Within DFT-PBEsol, cubic Fe<sub>3</sub>NiN in Pm-3m (uniaxial [110] strain of +1.5%, laterally clamped) is found to have a calculated VBM–CBM gap of 0.0 eV.
Within DFT-r2SCAN, Si3C2Ge in Imm2 (-4.5% biaxial strain in the (001) plane, other dimensions held) is found to have a calculated VBM–CBM gap of 0.0 eV.